Computed values

Within r2SCAN with half a core hole, an O atom (of a hydroxyl; neighbours Zn at 1.97 Å (which has 4 O), In at 2.12 Å (4 O), In at 2.49 Å (6 O); H at 0.975 Å; 0.97 Å from the defect) at interstitial H (charge +1; as a hydroxyl; nearest metals Zn at 2.4 Å, In at 2.6 Å, In at 2.9 Å, In at 3.1 Å and Ga at 3.2 Å) in amorphous InGaZnO4 of low density (5.24 g/cm³) (remark: such values missed their lab check; a learned potential made the glass) is found to have a shift of the onset of the O K-edge absorption (relative to the same atom without the defect) of 2.70 eV and a shift of the centroid of the O K-edge absorption (relative to the same atom without the defect) of 1.28 eV.